1. gaseous Ti(OMe)3(OSiMe3), name: trimethoxo(trimethylsiloxo)titanium: r²SCAN-D4//ωB97X-D3(BJ) (remark: not checked against measurements) vertical IE 8.66 eV, adiabatic ionization energy 8.41 eV, electron affinity (adiabatic) 0.16 eV, vertical detachment energy (VDE) of the anion 0.92 eV
2. Os adatom on Mo(110): RPBE (remark: the same calculation in r2SCAN+rVV10 missed its lab check on barriers) Ea for hopping along the fast-diffusion direction 0.798 eV
3. In-Ga-O in the amorphous phase (In:Ga at. ratio 3:1), O atom (bonded to 4 In; 2.83 Å from the defect) at an O vacancy (charge 0; the missing O was bonded to 3 In and 1 Ga; nearest metals In at 1.8 Å, In at 2.0 Å, Ga at 2.1 Å, In at 2.7 Å and Ga at 3.7 Å): HSE06 on r²SCAN geometries (remark: such values missed their lab check; a learned potential made the glass; it may ionize in a larger cell) ¹⁷O quadrupolar coupling constant C_Q 2.89 MHz
4. solution-phase oxidation by HO₂⁻ of the Si–Si linkage in Si(SiH₃)(OH)₂–SiH₃ (a cluster mimicking silicon, with water as solvent), 1 further explicit water, etchant at 1 mol/L, an alternative to the lowest path found, multistep oxidation: DLPNO-CCSD(T)/CBS//B3LYP-D4 plus ωB97M-V/SMD solvation (remark: this method missed its lab check; with so few waters the barrier may be far off) Gibbs free energy barrier at 25 °C (largest rise from the reactants or any preceding minimum) 38.2 kJ mol⁻¹
5. IrSi (Pnma), Ar trapped at a vacancy of Ir, Ar next to 1 Ir and 5 Si, host Si displaced off the lattice sites: r²SCAN ħω_min of the three Ar normal modes (frozen host) 24 meV, Ar vibrational energy ħω (middle of three modes, frozen host lattice) 26 meV, highest Ar vibrational frequency ħω in the rigid-lattice approximation 44 meV
6. gaseous TeO, name: tellurium monoxide: binary-encounter-Bethe (BEB) theory on G0W0 levels//ωB97X-D3(BJ) (remark: not checked against measurements) 70 eV total electron ionisation (EI) cross-section 6.47 Å², 100 eV total electron ionisation (EI) cross-section 6.20 Å², 200 eV total electron ionisation (EI) cross-section 4.83 Å², 500 eV total electron ionisation (EI) cross-section 2.80 Å², 1000 eV total electron ionisation (EI) cross-section 1.69 Å²
7. monoclinic HfO₂, S–Mg complex (S_O–Mg_Hf), q = 0, 3-fold coordinated O site, host O–Hf bond lengths 2.04–2.14 Å: r²SCAN (remark: such values missed their lab check, which had only other elements) initial-state Hf 4f core-level binding energy shift relative to the pristine crystal for an atom 2.5 Å from the defect center 0.04 eV, initial-state Hf 4f core-level binding energy shift relative to the pristine crystal for an atom 2.7 Å from the defect center -0.04 eV, initial-state Hf 4f core-level binding energy shift relative to the pristine crystal for an atom 3.4 Å from the defect center 0.12 eV
8. a-In–Ga–Zn–O with cation ratio In:Ga:Zn = 4:1:1, O atom (bonded to 2 In and 1 Zn; to 3 In and 1 Zn without the defect; 3.88 Å from the defect) at interstitial H (charge -1; as a hydroxyl; nearest metals Zn at 2.4 Å, In at 2.6 Å, In at 2.7 Å, In at 3.0 Å and In at 3.3 Å): HSE06 on r²SCAN geometries (remark: such values missed their lab check; a learned potential made the glass; metals trap two of the electrons, and in HSE06 such forms are almost never as stable as charge +1; includes a lasting rearrangement of the glass; the sign means little, as η is near 1) ¹⁷O quadrupolar coupling constant C_Q 4.50 MHz
9. a-In–Ga–Zn–O with cation ratio In:Ga:Zn = 1:3:6, O atom (bonded to 2 Ga and 2 Zn; to 2 Ga and 1 Zn without the defect; 2.80 Å from the defect) at an O vacancy (charge 0; the missing O was bonded to 2 Ga and 1 Zn; nearest metals Ga at 1.0 Å, Ga at 2.0 Å, Zn at 2.4 Å, Zn at 3.1 Å and Zn at 3.6 Å): r²SCAN (remark: such values missed their lab check; a learned potential made the glass) ¹⁷O quadrupolar coupling constant C_Q -3.86 MHz, quadrupole asymmetry parameter η 0.38
10. c-In₂O₃, Ti–N complex (Ti_In–N_O), lowest formation energy configuration for each q: r²SCAN (remark: not checked against measurements) (0/2+) CTL above the VBM 0.96 eV, pressure coefficient of ε(+2/0) − EV -12 meV/GPa, ∂(E_CBM − ε(+2/0))/∂P 46 meV/GPa
11. MgO (Fm-3m), Co on Mg's site, net spin 1 μB at charge +2 and 0 μB at charge +1: r²SCAN (remark: the spin is unsure; a lower electronic state was found; such barriers missed their lab check, and real ones can be far lower) Eb,p (classical, CC diagram, q = +1 before capture) 0.18 eV, Marcus barrier for hole capture in charge state +1 0.17 eV
12. Si₄₄O₆₆ model of amorphous SiOₓ with x = 1.5, reaction Si-O + NH3 → Si-NH2 + H-O of one molecule with one Si-O bond, attack at the Si of one SiO4 unit, 1.63 Å bond taken as typical, leaving O shared by 2 Si with a bridging angle of 156°: r²SCAN+rVV10 (remark: not checked against measurements; the glass is a bond-switching model) relative energy ΔE of the reactant complex (free gas + empty glass = 0) -0.40 eV